Ni at the Σ13 (431)[-111] symmetric tilt grain boundary in bcc Mo, most stable interstitial site, one solute atom per 1.01 nm² / DFT-r2SCAN (remark: this method missed its lab check) / energy change on moving the solute from a substitutional site in bulk Mo to the segregation site: -0.53 eV